Computed values

Calculations on a 2D sheet of In$_3$GaTe$_2$Se$_2$ with SCAN (remark: doubtful) yield an ionization potential of 5.85 eV. With HSE06, we obtain for W$_7$Cr$_6$ in R$\bar{3}$m a theoretical band gap of 0.00 eV. Calculations on a neutral scandium monovacancy (next to 1 S and 5 Se) in ordered Sc$_2$S$_{0.5}$Se$_{2.5}$ in C2/m (30-atom cell, from the pure elements) with r2SCAN+rVV10+SOC (remark: doubtful: it includes the strain energy of another functional's geometry) yield a formation energy of 6.55 eV. With HSE06, we obtain for ScBiO$_4$ in Cmmm (remark: doubtful) a theoretical widest gap near the Fermi level of 1.933 eV. With PBEsol, we obtain for Cu$_3$VSe$_2$S$_2$ in Cmm2 a formation energy of -0.55 eV/atom. With PBEsol, we obtain for a neutral aluminum monovacancy (14-fold site) in RuNi$_4$Al$_5$ in P4/m (30-atom cell, from the pure elements) a formation energy of 3.04 eV. With r²SCAN, we obtain for the (110) surface of Pb3Sn2SeTe4 in I4/mmm (6.3 Å film) an electron affinity of 3.37 eV. Calculations on La$_3$GaC in C2/m with SevenNet-0 (machine-learned potential) (remark: doubtful: it relaxed to a cell whose proportions differ from the given one's by over 8%) yield a formation energy of -0.31 eV/atom.